First-principles data

Compound  System  Functional  Remark  ⁷¹Ga NMR quadrupolar coupling parameter C_Q [MHz]
a-InGaZnO4 at a low density of 5.53 g/cm³  Ga atom (bonded to 4 O; 3.61 Å from the defect) at an O vacancy (charge +2; the missing O was bonded to 3 In and 1 Ga; nearest metals Ga at 2.1 Å, In at 2.3 Å, In at 2.6 Å, In at 2.6 Å and Ga at 3.3 Å)  HSE06 on r²SCAN geometries  such values missed their lab check; a learned potential made the glass; includes a lasting rearrangement of the glass; the sign means little, as η is near 1  -29.2